Relaxed structures from a DFT study of the aqueous equilibrium [Ir(H2O)6]³⁺ + C3H3N2⁻ ⇌ [Ir(C3H4N2)(OH)(H2O)4]²⁺ + H2O; ligand, in any protonation state: pyrazole

They can include metastable forms and fragments. Learned potentials proposed many of the starting structures.

A dissolved species (3 C, 13 H, 1 Ir, 2 N and 5 O atoms, charge +2, singlet), relaxed in B3LYP-D4 in a continuum of water:
24
pbc="F F F"
Ir -0.68 0.325 -0.54
C 2.836 -0.558 1.416
C 2.03 -1.306 2.269
C 0.724 -1.151 1.774
N 0.751 -0.359 0.693
N 2.032 -0.008 0.488
H 3.909 -0.379 1.403
H 2.343 -1.887 3.132
H -0.216 -1.561 2.135
O 0.743 1.431 -1.42
O -2.15 1.035 -1.872
O -0.326 -1.271 -1.805
O -2.198 -0.789 0.462
O -1.068 1.933 0.694
H 2.225 0.615 -0.305
H 0.658 1.339 -2.381
H -1.765 1.52 -2.625
H -2.776 1.655 -1.456
H 0.52 -1.182 -2.283
H -1.009 -1.372 -2.493
H -2.045 -1.75 0.456
H -3.08 -0.664 0.068
H -0.431 2.656 0.544
H -1.026 1.728 1.646

A dissolved species (3 C, 13 H, 1 Ir, 2 N and 5 O atoms, charge +2, singlet), relaxed in B3LYP-D4 in a continuum of water:
24
pbc="F F F"
Ir -0.372 -0.109 -0.825
C 0.541 0.655 3.123
C 1.858 0.453 2.725
C 1.788 0.162 1.352
N 0.508 0.188 0.957
N -0.236 0.486 2.037
H 0.103 0.903 4.088
H 2.75 0.509 3.342
H 2.58 -0.061 0.64
O 1.471 -0.673 -1.735
O -0.033 1.847 -1.388
O -0.75 -2.071 -0.292
O -2.075 0.488 0.048
O -1.295 -0.416 -2.693
H -0.702 2.439 -0.993
H -1.655 0.401 -3.085
H 1.387 -0.788 -2.699
H -2.823 0.203 -0.499
H -1.579 -2.152 0.215
H -1.249 0.566 1.914
H -2.04 -1.043 -2.663
H 1.835 -1.513 -1.403
H -0.844 -2.673 -1.054
H 0.834 2.198 -1.113

A dissolved species (3 C, 13 H, 1 Ir, 2 N and 5 O atoms, charge +2, singlet), relaxed in B3LYP-D4 in a continuum of water:
24
pbc="F F F"
Ir -0.525 -0.006 0.751
C 1.64 0.912 -2.631
C 2.322 -0.271 -2.365
C 1.73 -0.786 -1.199
N 0.755 0.04 -0.796
N 0.709 1.06 -1.67
H 1.747 1.65 -3.423
H 3.139 -0.705 -2.936
H 1.951 -1.692 -0.639
O -1.86 -0.024 2.381
O -1.998 -0.865 -0.413
O -1.09 1.836 0.196
O 0.159 -1.924 1.386
O 0.912 0.873 1.949
H -2.471 -0.202 -0.95
H -2.047 1.924 0.325
H 0.818 1.845 1.937
H -2.162 0.868 2.63
H 0.043 -2.63 0.726
H -1.673 -1.536 -1.043
H 0.019 1.799 -1.495
H 0.846 0.611 2.885
H -2.67 -0.536 2.206
H -0.295 -2.239 2.187

A dissolved species (3 C, 13 H, 1 Ir, 2 N and 5 O atoms, charge +2, singlet), relaxed in B3LYP-D4 in a continuum of water:
24
pbc="F F F"
Ir -0.283 0.163 0.86
C 0.077 -0.473 -3.197
C 1.435 -0.608 -2.927
C 1.558 -0.421 -1.54
N 0.347 -0.187 -1.016
N -0.539 -0.22 -2.027
H -0.489 -0.536 -4.124
H 2.232 -0.814 -3.637
H 2.439 -0.441 -0.903
O 1.684 0.265 1.667
O -0.354 -1.876 1.192
O -0.196 2.198 0.502
O -0.989 0.579 2.798
O -2.152 0.032 0.143
H -0.297 -2.112 2.136
H -0.457 2.725 1.281
H -2.701 0.704 0.574
H 2.194 -0.558 1.567
H -1.838 0.149 3.005
H -0.797 2.475 -0.215
H -1.527 -0.079 -1.792
H -1.206 -2.239 0.882
H -0.374 0.315 3.506
H 2.234 0.961 1.266

A dissolved species with 12 outer waters (3 C, 37 H, 1 Ir, 2 N and 17 O atoms, charge +2, singlet), relaxed in B3LYP-D4 in a continuum of water:
60
pbc="F F F"
Ir 0.654 -0.354 0.493
C 2.633 0.071 4.084
C 3.789 -0.061 3.322
C 3.343 -0.237 2
N 2.005 -0.21 1.975
N 1.589 -0.027 3.24
H 2.478 0.224 5.15
H 4.817 -0.036 3.674
H 3.906 -0.376 1.081
O 2.189 -0.492 -0.938
O 0.618 1.704 0.297
O 0.714 -2.42 0.674
O -0.791 -0.243 1.921
O -0.793 -0.538 -1.022
H -0.308 2.094 0.322
H -1.04 0.321 -1.506
H 2.174 0.289 -1.567
H -1.467 0.356 1.574
H -0.156 -2.775 0.996
H 0.579 0.033 3.4
H -1.666 -0.878 -0.675
H 2.122 -1.334 -1.448
H 0.95 -2.844 -0.193
H 1.151 2.184 0.997
O -1.811 2.735 0.218
H -2.515 2.168 0.636
H -1.926 3.628 0.577
O -3.653 1.048 1.266
H -3.504 0.823 2.211
H -3.599 0.192 0.786
O 0.27 1.975 -4.227
H 0.304 2.678 -4.893
H 0.247 1.114 -4.725
O -1.711 -2.683 1.777
H -1.898 -3.136 2.612
H -1.445 -1.737 2.003
O -1.628 1.561 -2.284
H -0.977 1.873 -2.955
H -1.671 2.229 -1.569
O 0.23 -0.472 -5.38
H -0.047 -1.089 -4.659
H -0.443 -0.572 -6.071
O 2.034 3.061 2.08
H 1.646 2.985 2.966
H 2.924 2.682 2.173
O 2.049 1.833 -2.15
H 1.494 2.08 -1.384
H 1.452 1.912 -2.932
O 1.621 -3.027 -1.763
H 0.916 -2.912 -2.446
H 2.186 -3.76 -2.05
O -3.166 -1.376 -0.092
H -3.755 -1.843 -0.703
H -2.867 -2.039 0.575
O -0.429 -2.128 -3.27
H -1.222 -2.67 -3.401
H -0.62 -1.566 -2.481
O -2.795 0.365 3.89
H -3.22 -0.405 4.297
H -1.961 0.021 3.518
